First-principles data

At the r2SCAN-L level, SnPd2Ca2 in Immm, #71 shows a cell volume per atom of 23.0 Å^3/atom.